Crystal & Case & Method & Remark & +5/0 CTL referenced to the VBM of amorphous In2O3 [eV] \\
\hline
single oxygen vacancy with an added NH unit near the amorphous HfO2/amorphous In2O3 heterointerface & 0.0 Å into the a-HfO2 from interface 1 & r2SCAN & one site in one model; the glass itself may hold the carrier; the passivant doesn't stay bonded at the defect; the defect moves or rebonds away from this site; its depth differs with its charge; the same calculation in HSE06 missed its lab check & 0.86 \\